Within HSE06 ΔSCF on r²SCAN+rVV10 geometries, an F atom (bonded to Ga) of intact adsorbed GaF3 on silanol-terminated SiO2 (α-cristobalite, (101) face) with 4.9 single ≡Si–OH sites per nm² (at a coverage of 0.61/nm²) (remark: not checked against measurements) is found to have a F 1s core-electron binding energy shift (ΔCEBE) relative to F bound to Ga in an isolated GaF3 molecule of -1.89 eV. An F atom (bonded to W; F-W 1.82 Å; one of 2 alike) of intact adsorbed WF6 on bare AlN(10-10) (coverage 1.08 per nm²) was studied in PBEsol ΔSCF on r²SCAN+rVV10 geometries (remark: not checked against measurements; partly dissociated, with a bond stretched by over 18%; at best metastable, as a reacted form is lower; less sure, as electrons probably drifted into a level that the hole pulls down), where its F 1s core-electron binding energy shift (ΔCEBE) relative to F bound to W in an isolated WF6 molecule equals -2.34 eV. Within PBEsol ΔSCF on r²SCAN+rVV10 geometries, an F atom (bonded to Mo, and to Ga of the surface) of intact adsorbed MoF6 on clean amorphous InGaZnO4 (at a coverage of 0.86/nm²) (remark: not checked against measurements; one small patch, and a learned potential made the glass; partly dissociated, with a bond stretched by over 18%; a bond of the surface opens) is found to have a F 1s core-electron binding energy shift (ΔCEBE) relative to F bound to Mo in an isolated MoF6 molecule of -1.87 eV. Within HSE06 ΔSCF on r²SCAN geometries, the complex formed by C-site F and C-site B (F(C)–B(C)) in 4H-SiC (4H polytype, charge +2, on the C site with 4 Si at 1.89 Å and the C site with 4 Si at 1.88 to 1.90 Å, atom: F with 3 Si at 1.82 to 2.30 Å, part of the defect) (remark: such values missed their lab check, which had only other elements) is found to have a F 1s core-level binding energy shift relative to substitutional F on the C site in charge state +1 of 0.47 eV.